r2SCAN+rVV10 gives La4O4Se3(100) covered by TiN(100) a shortest distance across of 1.93 Å and an interface dipole of -0.587 eV.

r2SCAN+rVV10 gives Bi2O2S(021) covered by PtTe2(0001) a shortest distance across of 3.46 Å and an interface dipole of 0.0172 eV.

r2SCAN+rVV10 gives BaHI(001) covered by Ni3P(110) a shortest distance across of 2.61 Å and an interface dipole of 0.682 eV.

r2SCAN+rVV10 predicts that SnTe(100) covered by Ta3B2(100) has a shortest distance across of 2.38 Å and an interface dipole of -0.475 eV.

r2SCAN+rVV10 gives V2O5(001) covered by MoSi2(101) a shortest distance across of 1.64 Å and an interface dipole of -2.08 eV.

r2SCAN+rVV10 predicts that SiO2(110) [I-42d] covered by Ba4As2O(001) has a shortest distance across of 2.29 Å and an interface dipole of -2.18 eV.

r2SCAN+rVV10 predicts that WS2(0001) covered by Ac(111) has a shortest distance across of 2.97 Å and an interface dipole of -1.37 eV.

r2SCAN+rVV10 predicts that hexagonal MoS2(0001) covered by rock-salt NbN(100) has a shortest distance across of 2.68 Å and an interface dipole of -1.41 eV.

r2SCAN+rVV10 gives CaCN2(01-12) covered by Na(110) a shortest distance across of 2.53 Å and an interface dipole of 0.750 eV.

r2SCAN+rVV10 predicts that LiBr(100) covered by SiC(100) [F-43m] has a shortest distance across of 1.99 Å.

r2SCAN+rVV10 predicts that cubic GeTe(111) covered by TaO2(110) has a shortest distance across of 2.69 Å and an interface dipole of -0.820 eV.

r2SCAN+rVV10 predicts that LaTaO4(100) covered by Pt(110) has a shortest distance across of 2.07 Å and an interface dipole of 1.95 eV.